DFT results

Calculations on a surface Cu atom (bonded to H and 9 Cu, and to Ge of the adsorbate; 0.1 Å above the adsorbate-free surface's top heavy atom; one of 2 alike) beside reacted Ge2H6 (split into Ge2H5 (on Cu) and H (on Cu)) on clean (111) surface of copper (adsorbed at an areal density of 1.14/nm²) with RPBE ΔSCF on r2SCAN+rVV10 geometries (remark: its lab check passed, but had no case like this; other products may be lower) yield a core-level Cu 2p3/2 binding energy (from the Fermi level, calibrated to one measured line) of 932.98 eV and a core-level Cu 2p3/2 binding-energy shift (relative to the substrate's own line) of 0.17 eV.